Within ωB97X-D3(BJ), gaseous In(CH3O) is found to have a magnitude of the dipole moment of 1.56 D.

the protolysis reaction ZrCl4(g) + (CH3)2NNH2(g) → Zr(CH3N(CH3)NH)Cl3(g) + HCl(g) was studied in transition-state theory with Eckart tunneling on PW6B95-D3(BJ)//ωB97X-D3(BJ) (remark: the same calculation in ωB97M-V missed its lab check on rates), where its log10 rate constant (cm3 molecule-1 s-1, 100 °C, high-P limit) equals -16.7, its log10 rate constant (cm3 molecule-1 s-1, 200 °C, high-P limit) equals -16.3, its log10 rate constant (cm3 molecule-1 s-1, 300 °C, high-P limit) equals -16.0 and its log10 rate constant (cm3 molecule-1 s-1, 400 °C, high-P limit) equals -15.7.

An ordered alloy with bismuth at a site fraction x = 1/16 on the germanium sublattice of germanium (Ge) in Fd-3m (neutral Ge15Bi cell of symmetry F-43m, in tension along [111], other stresses relaxed) was studied in RPBE, where its true tensile stress at 20% strain equals 7.07 GPa.

interstitial hydrogen close to the interface between HfO2 and GaN(0001) (0.1 Å into the GaN from interface 2, the N face, (000-1), of GaN against HfO2, bonded to 1 N at charge +1, bonded to 3 Hf at charge -1) was studied in HSE06 hybrid DFT (remark: one site in one model; the H stays a proton, with its electrons on the stack's own atoms), where its total spin moment in charge state 0 equals 1 Bohr magnetons, its shortest bond distance from the H atom, to a neighbouring N, charge state 0 equals 1.025 Å, its intrinsic atomic orbital charge, H atom, q = 0 equals 0.27 e and its Hirshfeld spin on the main spin-bearing atom, Hf, q = 0 equals 0.33 Bohr magnetons.

Within optB88-vdW//rev-vdW-DF2, SiF3N(CH3)2 on the mixed cobalt/silicon-terminated CoSi2 (110) surface (remark: the same calculation in rev-vdW-DF2 missed its lab check) is found to have an adsorption energy (negative values indicate binding) of -0.69 eV and a formation energy relative to CH4(g), NH3(g), SiH4(g), HF(g) and H2(g) of -3.47 eV.

Within r2SCAN+rVV10//rev-vdW-DF2, the reaction Ta(CH3C(CH2)(CH3)N)(N(CH3)2)3* → Ta(N(CH3)2)3* + CH3C(CH2)(CH3)N* on N-terminated ε-TaN(10-11) (remark: this method puts whole depositions too far uphill) is found to have a surface reaction energy ΔE, each adsorbate in its own cell of -1.18 eV.

Within TASK on r2SCAN geometries, ZnO (P63mc) with Bi on 6.25% of the Zn sites (2.6×10²¹ cm⁻³) (periodic array of neutral dopants, at the undoped r2SCAN lattice, no spin-orbit coupling) (remark: not checked against measurements) is found to have a shift of the valence band maximum on doping, referenced to the host atomic cores of 0.055 eV, a Bloch spectral weight of the VB edge of 77 %, a projection of the VBM state onto Bi of 0.0 %, a ΔE_CBM (doped minus undoped, host cores aligned) of 0.489 eV, a spectral weight retained by the conduction band edge of 67 % and a Bi contribution to the conduction band minimum of 8.1 %.

Sc-substituted polar orthorhombic Hf0.25Zr0.75O2 with Sc on 12.5% of cation sites and 3.12% of the O sites vacant to compensate it (stress-free, one quasi-random Zr21Hf7Sc4O62 cell, uniform polarization reversal with oxygen crossing the cation planes, through Pbcm) was studied in r2SCAN meta-GGA (remark: not checked against measurements), where its polarization switching barrier equals 178.0 meV per formula unit, its energy of the switched state referenced to the as-built state, dopants staying on the same sites equals 12.3 meV per formula unit and its spontaneous polarization Ps (half the switched charge along c) equals 73.8 μC/cm².

Within r2SCAN with half a core hole, an O atom (neighbours Ga at 1.91 Å (which has 5 O), In at 2.13 Å (5 O), Zn at 2.17 Å (4 O), In at 2.30 Å (6 O)) in amorphous In-Ga-Zn oxide (In:Ga:Zn = 2:1:2) (defect-free, quenched sample 7, 1 eV broadening, energy scale calibrated to ZnO's measured peak) (remark: not checked against measurements; a learned potential made the glass) is found to have an O K-edge absorption intensity at the top of peak 1 of 2 (as a cross section) of 1.30 Mb and a maximum cross-section σ_max of O K-edge absorption peak 2 of 2 of 1.01 Mb.

An ordered monolayer of the carboxylic acid C11H5F17O2 (R-COOH → RCOO* + ½ H2, R = 1H,1H,2H,2H-perfluorodecyl) on unmodified rhodium (111) (3.22 molecules per nm², 2 per cell) was studied in optB88-vdW on rev-vdW-DF2 geometries (remark: not checked against measurements; noisy by about 0.05 eV), where its work function of the surface without the monolayer equals 5.46 eV.

Cr_Zr in m-zirconium oxide (charge +2) was studied in r2SCAN meta-GGA (remark: such values missed their lab check; metastable, as the same atoms form a lower defect; the ground state's spin is unsure), where its O 1s BE shift vs. the defect-free crystal in the initial-state approximation (single atom 1.7 Å from the defect centre, 3rd highest in value of 3 environments at this distance) equals 1.78 eV, its initial-state ΔEB(O 1s) w.r.t. perfect crystal (one atom at r = 1.7 Å from defect center, 2nd highest value of 3 site types at this r) equals 2.10 eV, its initial-state O 1s core-level binding-energy shift relative to the perfect crystal (single atom 1.7 Å from the defect center, highest value among 3 inequivalent sites at that distance) equals 2.60 eV, its initial-state O 1s core-level binding energy shift relative to the pristine crystal for an atom 1.9 Å from the defect center equals 1.08 eV, its initial-state O 1s core-level binding energy shift relative to the pristine crystal for an atom 2.0 Å from the defect center equals 0.79 eV and its initial-state O 1s core-level binding energy shift relative to the pristine crystal for an atom 2.3 Å from the defect center equals 0.15 eV.

Within r2SCAN+rVV10 on rev-vdW-DF2 geometries, an ordered monolayer of the thiol C6H6S (R-SH → RS* + ½ H2, R = phenyl) on unmodified nickel (111) (3.85 molecules per nm², 2 per cell) (remark: not checked against measurements) is found to have a work function of the surface without the monolayer of 5.01 eV.

gaseous Ta(CH3C(O)O)(CH3)3Cl was studied in ωB97X-D3(BJ), where its magnitude of the dipole moment equals 3.96 D.

the dissociation step *RuCl2(CO)2 → *RuCl2(CO) + *CO on the (110) facet of RuAl terminated by both Al and Ru was studied in harmonic transition-state theory on RPBE//rev-vdW-DF2 (remark: an earlier saddle may be higher), where its log10 kf(200 °C) in s⁻¹ equals 10.5, its log10 kf(300 °C) in s⁻¹ equals 10.9, its log10 kf(400 °C) in s⁻¹ equals 11.3 and its log10 of the reverse rate constant in s⁻¹ at 300 °C, per site at unit coverages equals 7.4.

Within RPBE//rev-vdW-DF2, the reaction SiH3Cl* → SiH2Cl* + H* on Si-terminated TaSi2(10-12) precovered with 11.8 Si per nm² (1.53 nm² cell) is found to have a reverse barrier height, Eb,rev, from products at infinite separation on the surface of 1.74 eV and an apparent activation energy relative to the gas-phase reactant of 0.81 eV.

Within HSE06 hybrid DFT, Mn on Y's site in C-type Y2O3 (charge +1, spin 3/2, on the Y site with 6 O at a mean 2.28 Å, about S6 symmetry, nucleus: Y with 6 O at 2.24 to 2.37 Å, 3.44 Å from the atom with the most spin, mean of 6 alike) is found to have a site spin magnetisation (Voronoi-cell integration) of 0.002 electrons, an atomic s spin population ρs (PAW sphere) of 0.001 electrons, a p-projected spin magnetization within the atom's PAW sphere of 0.002 electrons and a Nd↑ − Nd↓ in the atom's PAW sphere of 0.002 electrons.

The V_N–Ca_Al pair in aluminum nitride (AlN) (charge -1, spin 1/2, about C1 symmetry, nucleus: Al with 4 N at 1.89 to 1.91 Å, 3.02 Å from the atom with the most spin) was studied in DD-PBE0 on HSE06 geometries, where its e²qQ/h of ²⁷Al equals 1.71 MHz and its site spin magnetisation (Voronoi-cell integration) equals 0.008 electrons.

Within HSE06 hybrid DFT, Cd_BV_N in an unsupported honeycomb BN monolayer (h-BN) (remark: depends on the cell's size; not checked against measurements) is found to have an E_bind (positive if bound) for neutral pair from neutral constituents of 7.08 eV.

A Hf atom (in C7H11HfN; bonded to N and 5 C, and to 3 O of the surface) of the adsorbed product of the step O-H* + O-Hf(C5H5)(NMe2)2* → (O)2Hf(C5H5)(NMe2)* + HNMe2 (earlier: HfCp(NMe2)3 binds at O-H and loses NMe2 as HNMe2) on amorphous HfO2 with 6.7 OH per nm² (coverage 0.84 per nm²) was studied in HSE06 ΔSCF on r2SCAN+rVV10 geometries (remark: not checked against measurements; one small patch, and a learned potential made the glass; the product may have lower forms; less sure for a transition metal in a compound), where its Hf 4f7/2 core-level shift relative to Hf bonded to 3 N and 5 C in gas-phase HfCp(NMe2)3 equals 0.14 eV.

a free-standing (-111) film of 6 cation layers cut from monoclinic (P21/c) ZrO2 (with 2 H2O taken up on each face, doped with 2 La for Zr and 1 O vacancy per 44 Å² cell, dopants in the second cation layer) was studied in r2SCAN+rVV10 (remark: not checked against measurements; sensitive to the arrangement of H), where its ΔE_vac(doped) − ΔE_vac(undoped) with ΔE_vac taken as dopant-side face minus far face equals -0.41 eV.

Within HSE06 hybrid DFT, Be_In in bixbyite indium sesquioxide in Ia-3 (charge +1, spin 1, on the In site with 6 O at a mean 2.19 Å, about C1 symmetry, nucleus: O with 4 In at 2.16 to 2.29 Å, 2.62 Å from the atom with the most spin) (remark: a lower, rearranged state exists) is found to have a smallest-magnitude principal value of the ¹⁷O hyperfine tensor of 0.40 MHz, a ¹⁷O principal hyperfine coupling constant (middle by magnitude) of 0.59 MHz, a largest-magnitude principal value of the ¹⁷O hyperfine tensor of -25.1 MHz and a core contribution to the ¹⁷O Fermi contact term of 7.32 MHz.

gaseous Fe(CO)4(N2)⁺ (doublet, cation of: tetracarbonyl(dinitrogen)iron) was studied in ωB97X-D3(BJ), where its zero-point energy equals 1.119 eV.

Within r2SCAN+rVV10, magnesium- and tungsten-codoped wurtzite GaN, with 12.5% and 4.17% of cation sites occupied, respectively (stress-free, one quasi-random Ga40Mg6W2N48 cell, single domain) (remark: not checked against measurements) is found to have a piezoelectric tensor element e33 of 0.97 C/m2, a piezoelectric tensor element e31 of -0.42 C/m2, a piezoelectric tensor element e15 of -0.27 C/m2 and an effective e31 of a clamped film of -0.71 C/m2.

Within r2SCAN meta-GGA, a Ga atom (bonded to 4 O; 3.45 Å from the defect) at an O vacancy holding one H (charge -1; as H on metal; the missing O was bonded to 3 Ga; nearest metals Ga at 1.6 Å, Ga at 1.7 Å, Ga at 2.1 Å, Ga at 3.4 Å and Ga at 3.5 Å) in amorphous oxide with a metal composition of In:Ga:Zn = 1:4:1 (remark: such values missed their lab check; a learned potential made the glass; metals trap two of the electrons, and in HSE06 such forms are almost never as stable as charge +1; the sign means little, as η is near 1) is found to have a NQCC C_Q for Ga-71 of 9.4 MHz and a quadrupole asymmetry parameter η of 0.96.